Simulation summary

Task: estimate the HSE06@PBE result for rhombohedral RbBiS$_2$ (space group R$\bar{3}$m).
Answer: calculated lowest direct band-gap energy E$_{dir}$ 2.402 eV

Task: estimate the HSE06 hybrid DFT result for a two-dimensional crystal of SnSSe (isotropic in-plane strain of +1.2%).
Answer: calculated lowest direct band-gap energy E$_{dir}$ 2.212 eV

Task: estimate the LAK result for monoclinic Sn$_4$Se$_5$S$_3$ (space group Cm).
Answer: calculated lowest direct band-gap energy E$_{dir}$ 1.001 eV

Q: What does GW (G₀W₀@PBEsol) give for rhombohedral NaLiTiMoO$_6$ (space group R3)?
A: The calculated lowest direct band-gap energy E$_{dir}$ is 3.856 eV.